compound	method	areal strain energy of the magnetic and capping films [J/m2]
strained Os/Co<sub>2</sub>/Re<sub>1</sub>/Ag<sub>1</sub> heterostructure (ε = −0.8%)	DFT (PBEsol)	1.49
Rh/Co3/Cu1/Ag1 at +0.5% strain	DFT (PBEsol)	2.08